1. fluorinated α-Al2O3(0001) with 10.2 F/nm², ligand transfer F* + Sn(acac)2 → acac* + SnF(acac), which hands acac to a top Al atom (originally bonded to 2 O and 2 F), surface unit cell of 1.37 nm²: r2SCAN+rVV10 (remark: not checked against measurements; the starting site has a lower form) energy of the most strongly bound state found relative to the separated reactants -3.40 eV, E(separated products) − E(most strongly bound state found) 1.93 eV
2. amorphous HfOF2, ligand transfer F* + SiCl2(CH3)2 → Cl* + SiFCl(CH3)2, which hands Cl to a top Hf atom (originally bonded to 6 F), 1.39 nm² cell: r2SCAN+rVV10 (remark: not checked against measurements; one site of one small amorphous model) energy of the most strongly bound state found relative to the separated reactants -1.42 eV, E(separated products) − E(most strongly bound state found) 1.21 eV